First-principles data

Compound, Symmetry, Case, Theory, Remark, Result
hexagonal Tm(0001)/rhombohedral GaF3(0001), -, -, r²SCAN+rVV10 with HSE06 band edges, this method failed a lab check: a barrier's change between two metals on one substrate; 4f levels left out, electron Schottky barrier 0.23 eV
Y3Ir2Au, P4/mmm, -, r2SCAN, -, zz component of the Au electric-field-gradient tensor in its principal axis system 3.44 ×10²¹ V/m²; asymmetry parameter η of the Au EFG tensor 0.00; unsigned quadrupole coupling constant (QCC) of Au 45.6 MHz; max. NQR freq. (Au) 22.8 MHz
K3MgIr2O9, P63/mmc, -, r2SCAN, -, zz component of the Ir electric-field-gradient tensor in its principal axis system -14.8 ×10²¹ V/m²; asymmetry parameter η of the Ir EFG tensor 0.15
RbMg(SO4)2, P-3, -, r2SCAN, -, Curie point 62 K; θ_CW 108 K; spin-wave bandwidth 676 meV; spin-wave stiffness 402 meV Å²; magnetic exchange stiffness (A_ex) 0.90 pJ/m
KBe2(BO3)F2 (potassium fluoroboratoberyllate), R-3c, at 300 K, r2SCAN, -, percentage share of four-phonon interactions in the scattering of heat-conducting phonons 11; percentage contribution of tunneling to thermal conductivity 10
MnRh4Ir, Cmmm, -, r²SCAN + spin-orbit coupling, -, local orbital moment on Ir for spin quantisation along the a axis 0.061 μB; m_orb(Ir) for M ∥ b 0.134 μB
CrZnAl2, I-4m2, -, r²SCAN + spin-orbit coupling, -, orbital moment per Cr atom (M ∥ c) -0.010 μB; local orbital moment on Cr for spin quantisation along the a axis -0.009 μB
BaAgAuSb2, I-4m2, -, r²SCAN+rVV10, -, zz component of the Au electric-field-gradient tensor in its principal axis system -4.36 ×10²¹ V/m²; asymmetry parameter η of the Au EFG tensor 0.00; unsigned quadrupole coupling constant (QCC) of Au 57.6 MHz; max. NQR freq. (Au) 28.8 MHz
Ca3SnTe4, P4/mmm, "Te vacancy defect, site 1d at 0.5 0.5 0.5", DD-RSH-CAM, -, trap level E_t − E_v (2+/+) 0.30 eV; trap depth E_c − E_t (2+/+) 0.65 eV; trap level E_t − E_v (+/0) 0.36 eV; trap depth E_c − E_t (+/0) 0.59 eV; trap level E_t − E_v (0/−) 0.83 eV; trap depth E_c − E_t (0/−) 0.12 eV
Ba2CaIr, Immm, -, r²SCAN+rVV10, -, asymmetry parameter η of the Ba EFG tensor 0.01
ErAu3Al7, R-3c, -, r2SCAN, -, zz component of the Au electric-field-gradient tensor in its principal axis system -6.00 ×10²¹ V/m²; asymmetry parameter η of the Au EFG tensor 0.84; unsigned quadrupole coupling constant (QCC) of Au 79.4 MHz; max. NQR freq. (Au) 44.1 MHz
BaIr2GaSi, P4/nmm, -, r2SCAN, -, zz component of the Ba electric-field-gradient tensor in its principal axis system -0.22 ×10²¹ V/m²; unsigned quadrupole coupling constant (QCC) of Ba 1.23 MHz; max. NQR freq. (Ba) 0.617 MHz
BaGe4O9 (barium tetragermanate), P321, "Sb incorporated on the Ge sublattice, site 1a at 0 0 0, in the growth that favours it most", r²SCAN with HSE06 band edges, -, "defect formation energy ΔH_D,q (q = +1, E_F = E_V) -3.13 eV; defect formation energy ΔH_D,q (q = -1, E_F = E_V) 5.69 eV"
Cu2Au, I4/mmm, -, r2SCAN, -, unsigned quadrupole coupling constant (QCC) of Au 101 MHz; max. NQR freq. (Au) 50.4 MHz
Y6ZrO12, R-3, -, r2SCAN, -, minimum zirconium–oxygen bond distance d_min 2.11 Å; minimum yttrium–oxygen bond distance d_min 2.26 Å
La2RhIrB2N2, P-4m2, -, r2SCAN, -, zz component of the Ir electric-field-gradient tensor in its principal axis system 55.5 ×10²¹ V/m²; asymmetry parameter η of the Ir EFG tensor 0.00; unsigned quadrupole coupling constant (QCC) of Ir 1096 MHz; max. NQR freq. (Ir) 548 MHz; zz component of the B electric-field-gradient tensor in its principal axis system -1.37 ×10²¹ V/m²